Calculated properties

## Fe₂RhCu in Cmmm
r2SCAN results
mean Bader basin volume (Fe): 11.1 Å³
mean Bader basin volume (Rh): 16.4 Å³
mean Bader basin volume (Cu): 12.3 Å³

## La₄CoIn in C2/m
r2SCAN results
interband ε2 (3 eV): 12
interband ε2 (5 eV): 6.7

## RbLiPtBr₆ in P312
r²SCAN+rVV10 results
quadrupole coupling size (Li): 0.023 MHz
highest NQR line (Li): 0.011 MHz
field gradient Vzz (Br): 56.9 ×10²¹ V/m²
field gradient's asymmetry (Br): 0.16
quadrupole coupling size (Br): 425 MHz
highest NQR line (Br): 213 MHz

## La₂MgCu₄Ga₃ in P4̄m2
r2SCAN results
interband ε2 (3 eV): 8.0
interband ε2 (5 eV): 7.7

## Nb3O in R-3c
r2SCAN results
field gradient Vzz (Nb): 4.00 ×10²¹ V/m²
field gradient's asymmetry (Nb): 0.15
quadrupole coupling size (Nb): 31.0 MHz
highest NQR line (Nb): 5.16 MHz
field gradient Vzz (O): 0.01 ×10²¹ V/m²

## Zr₂BC in Cmcm
r2SCAN results
mean interband ε2 from 800 to 2500 nm: 14

## YMgPd₄Al₂ in R3̄m
r2SCAN results
resistivity times mean free path along worst axis: 15.0 ×10⁻¹⁶ Ω m²

## In₃Se₂S₂ in C2/m
r2SCAN results
energy of formation: -0.67 eV per atom

## K₂SiAs₂ in Ibam
r²SCAN+rVV10 results
bulk over shear modulus: 2.16
longitudinal sound speed: 3.76 km/s
transverse sound speed: 2.01 km/s
mean sound speed: 2.25 km/s
Debye temperature: 218 K
minimum lattice thermal conductivity: 0.46 W/(m K)

## Sn₄O(PO₄)₂ in P2₁/c, 119Sn Mössbauer spectrum
r2SCAN results
mean isomer shift against CaSnO3 or SnO2: 3.19 mm/s

## Sb2AsSe2 in C2/m
r²SCAN+rVV10 results
energy above hull: 0.0 meV/atom
cohesive energy: 3.01 eV/atom
density: 5.95 g/cm³
formation energy with spin-orbit coupling: -0.194 eV/atom

## Ni₂MnGa in I4/mmm
r2SCAN results
electrons per atom (filled shells, Ni 3d): 8.9
band centre from the Fermi level (filled shells, Ni 3d): -2.43 eV
electrons per atom (filled shells, Mn 3d): 5.6
band centre from the Fermi level (filled shells, Mn 3d): -2.97 eV
electrons per atom (filled shells, Ga 4s): 1.3
band centre from the Fermi level (filled shells, Ga 4s): -7.80 eV

## Sr3Pd2Pt7 in R-3m
r2SCAN results
energy of formation: -0.78 eV per atom

## Mg₃Mn₄S₈ in C2/m
r2SCAN results
elastic constant (C11): 130 GPa
elastic constant (C12): 43.3 GPa
elastic constant (C13): 40.2 GPa
elastic constant (C22): 130 GPa
elastic constant (C23): 41.5 GPa
elastic constant (C33): 130 GPa

## C₂₆H₂₆O₈ in P1̄
r²SCAN+rVV10 results
elastic constant (C24): -2.8 GPa
elastic constant (C25): 0.7 GPa
elastic constant (C26): -5.6 GPa
elastic constant (C34): -0.4 GPa
elastic constant (C35): 2.1 GPa
elastic constant (C36): -4.1 GPa

## RbTlS in Pnma
r²SCAN+rVV10 shifted to the HSE06 gap results
refractive index at long wavelengths: 2.32
electronic permittivity: 5.39
refractive index at 589 nm: 2.51
birefringence at long wavelengths: 0.048
birefringence at 589 nm: 0.042
onset of direct absorption at 1 per μm: 2.81 eV